First-principles data

HSE06 hybrid DFT gives strontium zinc tantalate (Sr3ZnTa2O9) in P-3m1, #164 a calculated smallest direct gap of 5.29 eV.
HSE06 hybrid DFT predicts that ZnMg2O3 in P-3m1, #164 has a calculated smallest direct gap of 4.97 eV.
HSE06 hybrid DFT gives cristobalite-type boron phosphate a calculated smallest direct gap of 9.70 eV.
HSE06 hybrid DFT gives GeSi7 in I-43m, #217 a calculated smallest direct gap of 1.24 eV.
r2SCANh predicts that Mg4HgS5 in Cmc21 has a calculated smallest direct gap of 3.39 eV, a calculated band gap in the presence of spin-orbit coupling of 3.37 eV, a volumetric mass density of 3.28 g/cm³ and a signed distance to the hull of all other phases (positive above) of 27 meV atom⁻¹.
HSE06 hybrid DFT gives ZnCu2GeTe2S2 in Pmn21, #31 a calculated smallest direct gap of 1.60 eV and a calculated band gap in the presence of spin-orbit coupling of 1.34 eV.
r2SCAN meta-GGA gives Ca2AlTaO6 in P21/c a calculated smallest direct gap of 4.86 eV.
HSE06 hybrid DFT predicts that InAlN2 in Pna21 has a calculated smallest direct gap of 2.81 eV. In the lab, Al0.5In0.5N (alloy, wurtzite, P63mc) shows an optical gap of 2.56 eV (film, sputtered on sapphire, degenerate n-type 10^20-10^21 cm-3, Burstein-Moss shifted).